At the LDA level, a parallel bilayer of WSi2N4 midway between AbBcBbA BcCaCcB and AbBcBbA CaAbAaC stacking (sites lettered from the bottom, anions in capitals, doped by two symmetric gates, carriers at 300 K, atoms held fixed) (remark: not checked against measurements) shows an electronic free energy relative to AbBcBbA BcCaCcB stacking with 3×10¹³ electrons per cm² of 9.84 meV per unit cell.